DFT results

[PET-OMat-S (machine-learned potential)] FeCo2Ni2Pt (#38), 1 + 1 superlattice: formation energy = -0.08 eV/atom